{"formula": "Ru(0001), with a quarter layer of O in hcp hollows (2×2)", "case": "surface Ru atom (bonded to 9 Ru, and to Cl of the adsorbate; 1.2 Å below the adsorbate-free surface's top heavy atom) beside intact adsorbed Si(nPr)Cl3, coverage 0.99 per nm²", "xc": "r2SCAN+rVV10", "remark": "at best metastable, as a reacted form is lower", "shortest bond length Ru-Ru [Å]": 2.58, "longest bond length Ru-Ru [Å]": 2.72, "bond length Ru-Cl (to the adsorbate) [Å]": 2.62}
{"formula": "an isolated pair of neutral N and Cs atoms", "case": "lowest electronic state found, the interaction energy over the bare nuclei's repulsion", "xc": "scalar-relativistic r2SCAN", "remark": "not checked against measurements", "screening function (0.2 Å apart)": 0.256, "screening function (0.25 Å apart)": 0.198, "screening function (0.3 Å apart)": 0.156, "screening function (0.35 Å apart)": 0.127, "screening function (0.4 Å apart)": 0.105, "screening function (0.45 Å apart)": 0.0863}
{"formula": "alpha-Al2O3", "sg": "R-3c", "case": "Li on Al's site", "xc": "DD-RSH-CAM", "zero phonon line (electron capture at charge -1) [eV]": 7.08, "relaxation energy (electron capture at charge -1) [eV]": 1.68, "mean phonon energy (electron capture at charge -1) [meV]": 76, "lower bound on the Huang Rhys factor (electron capture at charge -1)": 22.0, "classical barrier to nonradiative capture (electron capture at charge -1) [eV]": 4.35, "emission peak if radiative (electron capture at charge -1) [eV]": 5.40}
{"formula": "MoSi2", "sg": "I4/mmm, no. 139", "case": "unsupported 0.68-nm-thick nanosheet with (110) faces, made, 3 layers of atoms, upper face decorated with ordered hydrogen adatoms at an areal density of 5.6 nm⁻²", "xc": "r2SCAN", "relaxed interlayer spacing (layers 1 and 2 from the top) [Å]": 2.263, "relaxed interlayer spacing (layers 2 and 3 from the top) [Å]": 2.218}
{"formula": "Langmuir–Hinshelwood step acac(a) + H2O(a) → Hacac(a) + OH(a) over Mo(110)", "case": "Hacac: acetylacetone (enol), acac: acetylacetonate", "xc": "optB88-vdW//rev-vdW-DF2", "remark": "the same calculation in rev-vdW-DF2 missed its lab check", "activation barrier from the separately adsorbed reactants [eV]": 0.20}
{"formula": "a shorted capacitor of wurtzite Al0.75Sc0.25N (0001) between B-ended TiB2(0001) electrodes", "case": "8 cation planes thick, ordered alloy with zigzag chains of the rarer cation, AlB2-type TiB2 strained to fit the film, abrupt single-domain model", "xc": "r2SCAN+rVV10", "remark": "this method missed its lab check; the electrode is strained by up to 6.8%; includes any change in the interface's bonding", "change in the electron barrier on polarization switching (pointing away from the electrode minus toward it) [eV]": -1.32, "change in the electron barrier on polarization switching (pointing away from the electrode minus toward it, scaled to a thick film) [eV]": -1.23, "effective screening length [Å]": -0.046}
{"formula": "fluorinated bixbyite In2O3(111), with 3.4 F per nm²", "case": "ligand transfer F* + SOCl2 → Cl* + SOFCl, which hands Cl to a top In atom (originally bonded to 3 O and 3 F), 1.78 nm² cell", "xc": "r2SCAN+rVV10", "remark": "not checked against measurements; the product has a lower form", "reaction energy (from the separated reactants to the separated products) [eV]": 1.01, "desorption energy of the gaseous product [eV]": 0.81}
{"formula": "bare monoclinic HfO2(-111)", "case": "C atom (in C2H3O2; bonded to 3 H and C) of reacted acetic acid (split into C2H3O2 (on Hf) and H (on O)), coverage 0.76 per nm²", "xc": "PBEsol ΔSCF on r2SCAN+rVV10 geometries", "remark": "its lab check passed, but had no case like this; other products may be lower", "core-level C 1s binding energy (from the vacuum level of the adsorbate-free surface, calibrated to one measured line) [eV]": 290.48}